According to DFT (r2SCAN), LaRh6Ge3As (P-6m2) has an incompressibility of 189 GPa. At the DFT (r2SCAN) level, Ba3MgRhO6 (R-3c) shows an incompressibility of 108 GPa. At the DFT (r2SCAN) level, Ca5YAg6 (Cmmm) shows an incompressibility of 44 GPa. According to r2SCAN+U, SnVSbO6 (P42nm) has an incompressibility of 216 GPa. According to DFT (r2SCAN), YPtAuZn (R3m) has an incompressibility of 106 GPa. According to DFT (r2SCAN), ordered Hf0.5Zr0.5Zn (Fm-3m) has an incompressibility of 120 GPa. At the DFT (r2SCAN) level, GdReB4 (Pbam) shows an incompressibility of 234 GPa. According to DFT (r2SCAN), Ti6TaZn5 (Immm) has an incompressibility of 123 GPa. At the DFT (r2SCAN) level, RhPtCu2 (C2/m) shows an incompressibility of 216 GPa. At the DFT (r2SCAN) level, Ba2Sn3Ge2 (C2/m) shows an incompressibility of 36 GPa. At the r2SCAN+U level, potassium hexafluoromanganate(IV) (P63mc) shows an incompressibility of 29 GPa. According to DFT (r2SCAN), NdMg12 (I4/mmm) has an incompressibility of 41 GPa. At the DFT (r2SCAN) level, Y6SiS5 (C2/m) shows an incompressibility of 90 GPa. At the DFT (r2SCAN) level, Sc4Pt2ZnGa (R-3m) shows an incompressibility of 116 GPa. At the DFT (r2SCAN) level, SrNiSn3 (I4mm) shows an incompressibility of 65 GPa. According to DFT (r2SCAN), Na2PdO3 (C2/m) has an incompressibility of 107 GPa.